monoclinic AuNiY in P2$_{1}$/c, (001) surface, slab thickness = 13.7 Å by HSE12s (remark: doubtful: it includes the strain energy of another functional's geometry) → surface energy 1.4 J/m²
tetragonal Mo$_{6}$NbTa in P4/mmm, $\mathrm{Ta_{Nb}}^{0}$, 32-atom supercell, referenced to the pure elements by HSE (remark: doubtful: it includes the strain energy of another functional's geometry) → formation energy -0.1 eV
hexagonal Co$_{2}$GaHf in P6$_{3}$/mmc by DFT-LDA → density of states within about 0.4 eV of the Fermi level 1.196 states/eV per atom
tetragonal Al$_{3}$Ir in P4$_{2}$/mnm by GGA-PBEsol → density of states within about 0.4 eV of the Fermi level 0.188 states/eV per atom
trigonal AtCoO$_{6}$Pb in P312, (11$\bar{2}$0) surface, slab thickness = 7.8 Å by r²SCAN → electron affinity 5.9 eV
triclinic GeMnO$_{5}$Y in P$\bar{1}$, $\mathrm{V_{Mn}}^{0}$ (site 1 of 2), simulation box of 32 atoms by DD-RSH-CAM → computed widest gap near the Fermi level 3.321 eV, computed gap between filled and empty levels 3.321 eV, net spin moment of the cell 3 μB, largest spin moment on one atom 2.924 μB
tetragonal Al$_{2}$SrTe$_{4}$ in P4/nbm, (100) surface, slab thickness = 12.3 Å by DFT-LDA → ionization energy 5.6 eV
monoclinic Mo$_{2}$SSe$_{7}$Ta$_{2}$ in Pm, $\mathrm{Te_{Se}}$ (site 4 of 7), 1 of 14 replaced by rVV10 → substitution energy 0.8 eV
monoclinic CSi$_{4}$Sn$_{3}$ in Cm by r²SCAN → volume 22 Å³ per atom
rhombohedral As$_{2}$SbSn in R3m, $\mathrm{Bi_{Sn}}$, 14.3% Bi-doped by rVV10 → density of states within about 0.4 eV of the Fermi level 0.447 states/eV per atom
Ba3Pd2Ga2 in Immm by TASK → density of states within about 0.2 eV of the Fermi level 0.542 states/eV per atom
Zr6SnBi2 in P-62m, (10-10) surface, 6.7 Å film by MACE-MPA-0 (machine-learned potential) → surface energy 1.1 J/m²
monoclinic CdHgSe$_{2}$Te$_{2}$Zn$_{2}$ in C2 by SevenNet-0+D3(BJ) (machine-learned potential) → bulk modulus 49 GPa
hexagonal GaPd$_{2}$Sc in P6$_{3}$/mmc, (10$\bar{1}$0) surface, slab thickness = 11.1 Å by GGA-PBEsol → surface energy 1.9 J/m²
tetragonal Ir$_{3}$La$_{2}$Si$_{4}$Ta in P$\bar{4}$m2, $\mathrm{W_{Ta}}$, 1 of 4 replaced by optB86b-vdW → density of states within about 0.4 eV of the Fermi level 0.627 states/eV per atom
tetragonal AuCa$_{2}$Ge$_{4}$Ir$_{3}$ in P$\bar{4}$m2 by DFT-LDA → density of states within about 0.4 eV of the Fermi level 0.561 states/eV per atom